Computed values

Task: estimate the DFT-r2SCAN result for MgZrAg2 in No. 123.
Answer: CIELAB lightness 72, a* value 7, yellowness (b*) 1 and C*ab 7